DFT results

We ran SOGGA on ordered ZnTe₀.₅Se₀.₅ (P4̄m2, #115) and found that its mean atomic volume is 24.8 A^3/atom.

When Ta₃In (P6₃/mmc, #194) is calculated with HSE06, the mean atomic volume is 18.8 A^3/atom.